DFT results

We ran DFT-PBEsol on tetragonal MgO5Zn4 (I4/m) and found that its Voigt–Reuss–Hill shear modulus is 77.58 GPa, its modulus of elasticity (Hill average) is 203.6 GPa, its elastic stiffness coefficient c11 is 270.0 GPa, its elastic stiffness coefficient c12 is 130.7 GPa and its elastic stiffness coefficient c13 is 141.1 GPa.